DFT results

amorphous In-Zn oxide (In:Zn = 5:1), In atom (with a share of the trapped electrons; neighbours O at 2.09, 2.10, 2.12 and 2.22 Å; nearest metal In at 2.90 Å; 1.9 Å from the defect) at an O vacancy (charge 0; the missing O was bonded to 4 In; nearest metals In at 1.9 Å, In at 1.9 Å, In at 2.3 Å, In at 2.4 Å and In at 3.8 Å) by r2SCAN ΔSCF (remark: not checked against measurements; a learned potential made the glass; it may ionize in a larger cell) → In 3d BE shift vs. mean In BE of the defect-free film -0.38 eV